Computed values

an isolated Li⁰–Ni⁰ atom pair (pair energy minus the sum of the isolated-atom energies, lowest state found) was studied in scalar-relativistic CCSD(T) (remark: not checked against measurements), where its interaction energy (1.8 Å apart) equals -1.296 eV. an isolated pair of neutral Na and Al atoms (lowest electronic state found, relative to the separate atoms) was studied in scalar-relativistic LDA (remark: not checked against measurements), where its interaction energy (2.4 Å apart) equals -0.380 eV and its interaction energy (2.6 Å apart) equals -0.736 eV.